First-principles data

TiZr gate on ZrO2 / DFT-r2SCAN (remark: a learned potential made the glass; this method failed a lab check: effective work function on HfO₂) / effective metal work function 3.71 eV
Ta(110) [Im-3m] grown on SnO2(100) [P42/mnm] / r2SCAN+rVV10 (remark: this method failed a lab check: work of separation) / work of separation W_sep 4.76 J/m2
CdS(11-20) [P63mc] grown on Al2O3(01-12) [R-3c], lattice match 3 / r2SCAN+rVV10 / work of separation W_sep 0.995 J/m2 / minimum interfacial distance 2.27 Å / dipole potential step across the interface 0.127 eV
Sb(01-15) [R-3m] grown on CaSnO3(010) [Pnma] / r2SCAN+rVV10 / minimum interfacial distance 2.10 Å / dipole potential step across the interface -0.373 eV
Al2O3(11−20) (corundum structure) covered by Mo(110) / r2SCAN+rVV10 with HSE06 band edges / φBn 3.07 eV
Zr5YN6 (C2/m, #12) / DFT-r2SCAN / E_form -1.9 eV/atom
ZrSi2(021) [Cmcm] grown on MoB(001) [I41/amd] / r2SCAN+rVV10 / work of separation W_sep 3.14 J/m2 / minimum interfacial distance 1.89 Å / work function difference (ZrSi2 minus MoB) 0.272 eV
Ca2AsI(0001) [R-3m] on a GaN(110) [F-43m] substrate, lattice match 2 / r2SCAN+rVV10 with HSE06 band edges / barrier height for holes going from Ca2AsI to GaN 0.652 eV / barrier height for electrons going from GaN to Ca2AsI -0.247 eV
TiIr3(100) [Pm-3m] grown on TiC(100) [Fm-3m] / r2SCAN+rVV10 / work of separation W_sep 4.24 J/m2 / minimum interfacial distance 2.02 Å / work function difference (TiIr3 minus TiC) 0.442 eV
TiC(100) [Fm-3m] grown on Si(100) [Fd-3m] / r2SCAN+rVV10 / minimum interfacial distance 1.86 Å / dipole potential step across the interface 0.0556 eV
Si–Si1−xGex (x = 0.25) heterointerface (substrate: Si(001)) / HSE06 + spin-orbit coupling / barrier height for electrons going from Si to Si0.75Ge0.25 0.0768 eV / barrier height for holes going from Si to Si0.75Ge0.25 -0.263 eV / computed band gap Eg of Si 1.12 eV / computed band gap Eg of Si0.75Ge0.25 0.936 eV; vs measured: the interface of Si with Si0.75Ge0.25: conduction band offset 20 meV, or 0.02 eV (Si0.75Ge0.25's edge is the higher, film, SiGe compressively strained on unstrained Si, type II, heavily doped, uncertainty at least 60 meV, X-ray photoelectron spectroscopy); the interface of Si0.75Ge0.25 with Si: valence band offset 0.13 eV (Si0.75Ge0.25's edge is the higher)
In0.0625Al0.9375As0.5625Sb0.4375–In0.25Al0.75As0.5Sb0.5 heterointerface (substrate: InP(001)) / HSE06 + spin-orbit coupling / barrier height for electrons going from In0.0625Al0.9375As0.5625Sb0.4375 to In0.25Al0.75As0.5Sb0.5 0.0661 eV / barrier height for holes going from In0.0625Al0.9375As0.5625Sb0.4375 to In0.25Al0.75As0.5Sb0.5 -0.155 eV / computed band gap Eg of In0.0625Al0.9375As0.5625Sb0.4375 1.53 eV / computed band gap Eg of In0.25Al0.75As0.5Sb0.5 1.44 eV
Re(10-10) [P63/mmc] grown on Sr2NBr(10-14) [R-3m] / r2SCAN+rVV10 / minimum interfacial distance 1.90 Å / dipole potential step across the interface 3.14 eV
6H SiC(0001)B on Fm-3m Be2C(111) / r2SCAN+rVV10 / work of separation W_sep 2.69 J/m2 / minimum interfacial distance 1.74 Å / dipole potential step across the interface -0.565 eV
W(100) [Im-3m] grown on CaSO4(010) [Cmcm] / r2SCAN+rVV10 / minimum interfacial distance 2.16 Å / dipole potential step across the interface 1.58 eV
stannite-type HgCu2SiTe4 / r2SCAN+rVV10 / net magnetic moment μ 0.0 Bohr magnetons per atom